| compound | space group | method | result |
|---|---|---|---|
| rhombohedral Ga2O6Sr3 | R-3 | HSE06 | calculated least direct gap 4.46 eV |
| tetragonal CdMg2S4Zn | I-42m | r²SCANh | magnetic moment 0.00 μB/atom |